Calculated properties

Calculations on a nitrogen–silicon defect pair (NO–SiGe) in alpha-quartz GeO2 (P3121) with r2SCAN meta-GGA yield a lowest energy found at a separation of 3.39 Å relative to the nearest-neighbor pair (charge state -1) of -0.37 eV, a lowest energy found at a separation of 3.42 Å relative to the nearest-neighbor pair (charge state -1) of -0.38 eV, a lowest energy found at a separation of 3.63 Å relative to the nearest-neighbor pair (charge state -1) of -0.39 eV and a lowest energy found at a separation of 4.08 Å relative to the nearest-neighbor pair (charge state -1) of -0.43 eV.
Calculations on Se vacancy in GeSe2 (Fdd2) (site 16b at 0.05 0.07 0.21) with r²SCAN+rVV10 with HSE06 band edges (remark: further charges may be stable; From another starting structure this defect rearranged the whole cell, so a lower form exists, its energies are upper limits, and its levels may be wrong) yield a zero-phonon line for hole capture in charge state -1 of 1.70 eV, an E_rel (h⁺ capture at q = -1) of 0.56 eV, an average phonon energy ⟨ħω⟩ for hole trapping at a defect of charge -1 of 16 meV, a ΔE_b (classical, nonradiative hole capture, q = -1) of 0.59 eV, an emission peak energy for radiative hole capture in charge state -1 of 1.15 eV and a 300 K emission peak width (FWHM) for capture of a VBM hole by the -1 charge state of 0.41 eV.